{"formula": "hexagonal Mg15V", "sg": "P-6m2", "xc": "DFT-r2SCAN", "volume dependence of the magnetic moment, ∂ln m/∂ln V": 0.25, "K [GPa]": 42.1}
{"formula": "triclinic CLaMn", "sg": "P-1", "xc": "DFT-r2SCAN", "volume dependence of the magnetic moment, ∂ln m/∂ln V": 2.10, "K [GPa]": 87.0}
{"formula": "monoclinic Co2Fe8Ni", "sg": "C2/m", "xc": "DFT-r2SCAN", "volume dependence of the magnetic moment, ∂ln m/∂ln V": 0.44, "K [GPa]": 188}
{"formula": "Y12Co6Pb", "sg": "Im-3", "xc": "DFT-r2SCAN", "volume dependence of the magnetic moment, ∂ln m/∂ln V": 2.91, "K [GPa]": 53.4}